DFT-r2SCAN gives monoclinic AlGa5N2Sb4 (C2, #5) a ⟨d_NN⟩ (N site, 4-fold coordination) of 2.016 angstrom.

DFT-r2SCAN gives monoclinic AlGaNSb (P2/m, #10) a ⟨d_NN⟩ (N site, 4-fold coordination) of 2.166 angstrom.

DFT-r2SCAN gives monoclinic Ga2In3NAs4 (Cm, #8) a ⟨d_NN⟩ (N site, 4-fold coordination) of 2.195 angstrom.